Calculated properties

Formula, Symmetry, Functional, Remark, Result
Ag2Al2Se3S, C2, rMS-RPBEl, doubtful, hole effective mass (harmonic mean over directions) 0.573 m0
Sc₂TeS₂, Cc, HSE06, -, hole effective mass (harmonic mean over directions) 0.301 m0; alloy formation enthalpy from the C2/c parent compounds Sc₂S₃ and Sc₂Te₃ 72.5 meV/atom
InAl2P2N, Imm2, MN15-L, doubtful, hole effective mass (harmonic mean over directions) 0.359 m0
CdZn₃TeSe₃, Pm, r2SCAN, doubtful, hole effective mass (harmonic mean over directions) 0.271 m0
Bi₄S₃OCl₄, P3m1, BEEF-vdW, -, hole effective mass (harmonic mean over directions) 1.151 m0
Ca₃MoO₆, C2/m, PBEsol, doubtful, hole effective mass (harmonic mean over directions) 4.154 m0
calcium fluosilicate (CaSiF₆), Fm-3m, SCAN+rVV10, doubtful, hole effective mass (harmonic mean over directions) 4.738 m0
InAlSe3, Cc, rev-vdW-DF2, doubtful, hole effective mass (harmonic mean over directions) 0.409 m0
LuIn₂GaN₄, P3m1, PBEsol, -, hole effective mass (harmonic mean over directions) 0.592 m0; modulus of rigidity (Hill average) 51.43 GPa; VRH Young's modulus 137.5 GPa; elastic constant C11 218.3 GPa; elastic constant C12 102.5 GPa
Be2Zn2STe3, Pmm2, PBEsol, -, "hole effective mass (harmonic mean over directions) 0.282 m0; modulus of rigidity (Hill average) 32.74 GPa; VRH Young's modulus 83.34 GPa; ν_VRH 0.273; speed of sound (longitudinal, polycrystalline) 4.509 km/s"
KCaI₂Br, P1, r2SCAN+rVV10, doubtful, hole effective mass (harmonic mean over directions) 1.378 m0
Sr₂La₂O₂S₃, C2/m, r2SCAN, doubtful, hole effective mass (harmonic mean over directions) 1.236 m0
Fr₂Ag₅AuS₄, C2/m, BEEF-vdW, -, hole effective mass (harmonic mean over directions) 0.780 m0
PbCd2Se3, Imm2, N12, doubtful, hole effective mass (harmonic mean over directions) 0.594 m0
NaAlTe₂, C2, LDA, -, hole effective mass (harmonic mean over directions) 1.044 m0
KLiCdO₂, P3m1, r2SCAN, -, hole effective mass (harmonic mean over directions) 1.067 m0
Cd2Sc3InO8, R-3m, PBEsol, doubtful, hole effective mass (harmonic mean over directions) 1.656 m0
Cs₂KRhCl₆, Fm-3m, PBEsol, -, hole effective mass (harmonic mean over directions) 3.557 m0; modulus of rigidity (Hill average) 10.32 GPa; VRH Young's modulus 26.73 GPa; elastic constant C11 49.87 GPa; elastic constant C12 7.58 GPa
ScCdInO₄, R3m, r2SCAN, -, hole effective mass (harmonic mean over directions) 2.172 m0
Pb4S3Se, C2/m, HSE06, doubtful, hole effective mass (harmonic mean over directions) 0.142 m0
ScSb2SeS3Br, Cm, PBEsol, -, hole effective mass (harmonic mean over directions) 0.488 m0; modulus of rigidity (Hill average) 20.18 GPa; VRH Young's modulus 49.74 GPa; maximum phonon frequency at Γ (simulation cell) 299.9 cm^-1; alloy formation enthalpy from the C2/m parent compounds ScSb₂S₄Br and ScSb₂Se₄Br -7.000 meV/atom; ν_VRH 0.233
AgLiIn2Se4, I-4, LDA, -, hole effective mass (harmonic mean over directions) 0.321 m0
Cs₂SeF₂Cl₄, I4/mmm, LDA, -, hole effective mass (harmonic mean over directions) 1.171 m0
KSnAlF6, P1, SG4, doubtful, hole effective mass (harmonic mean over directions) 2.149 m0